- m-hafnium oxide, hafnium vacancy (V(Hf)), N↑ − N↓ equivalent to 0 μB at q = 0 and 1 μB at q = -1: HISS (remark: a lower electronic state was found; the carrier changes its orbital on the way; one vibration describes it poorly; the host also self-traps holes; such barriers missed their lab check, and real ones can be far lower) classical hole capture barrier at charge -1 from the configuration coordinate diagram 0.06 eV, activation barrier for capture of a hole at charge -1, Marcus model 0.09 eV